r²SCAN+rVV10 gives ordered PbSe0.8Te0.2 (space group R-3m, #166) (under biaxial strain of +2% in the (0001) plane) an energy difference ΔE with respect to the unstrained lattice of 5.091 meV atom⁻¹ and a mean in-plane stress σ_∥ (positive = tensile) of 1.356 GPa.